{"compound": "HfC on 4H-SiC(000-1)", "method": "r2SCAN", "interfacial energy [J m⁻²]": 1.71}
{"compound": "Fm-3m HoTe(100) on Pnma GeS(100)", "method": "r2SCAN+rVV10", "remark": "this method failed a lab check: work of separation", "work per unit area to separate the interface into two free surfaces [J m⁻²]": 1.01}
{"compound": "tetragonal Ta5Si3(211)/orthorhombic BaBr2(100) interface", "method": "r2SCAN+rVV10", "closest atomic contact across the interface [Å]": 2.68, "potential step due to the interface dipole [eV]": 0.30}
{"compound": "amorphous Si0.7Hf0.3O2/GaN", "method": "r2SCAN", "remark": "a learned potential made the glass", "gate insulator density ρ_ins [g cm⁻³]": 3.711, "gate dielectric optical permittivity ε_opt": 2.463}
{"compound": "amorphous Hf0.9Ga0.1O1.42N0.35/GaP", "method": "r2SCAN with hybrid band edges", "remark": "a learned potential made the glass; this method failed its lab check", "conduction band discontinuity (barrier for electrons) [eV]": 0.871, "valence band discontinuity (barrier for holes) [eV]": 1.639}
{"compound": "cubic GaN(100)/orthorhombic ScAlN2(010) [wurtzite (10-10)] interface", "method": "r2SCAN+rVV10", "work per unit area to separate the interface into two free surfaces [J m⁻²]": 3.05, "closest atomic contact across the interface [Å]": 1.78, "potential step due to the interface dipole [eV]": 2.01}
{"compound": "amorphous ScTaO4/Si", "method": "dielectric-dependent PBE0", "remark": "a learned potential made the glass; this method failed its lab check", "calculated insulator band gap [eV]": 5.743}
{"compound": "film of AuGa2 on InAlAs2(110)", "method": "r2SCAN with HSE06 band edges", "remark": "this method failed a lab check: a barrier's change between two contacts on one III–V crystal; this method failed a lab check: a barrier's change between two nitrides or other such compounds on Si or Ge", "n-type barrier height [eV]": 0.66, "p-type barrier height [eV]": 0.70}
{"compound": "hexagonal AlB2(0001)/rhombohedral ZnTiO3(0001) interface", "method": "r2SCAN+rVV10", "closest atomic contact across the interface [Å]": 1.88, "potential step due to the interface dipole [eV]": 1.17}
{"compound": "P-421m BaTe3(001) on I-42d SiO2(110)", "method": "r2SCAN+rVV10", "closest atomic contact across the interface [Å]": 2.40}
{"compound": "WO3(001) with an Os(0001) overlayer", "method": "r2SCAN+rVV10", "interfacial distance [Å]": 1.99}
{"compound": "fluorite-type NiSi2(110)/tetragonal ZnGeAs2(100) interface", "method": "r2SCAN+rVV10", "remark": "this method failed a lab check: work of separation", "work per unit area to separate the interface into two free surfaces [J m⁻²]": 1.09}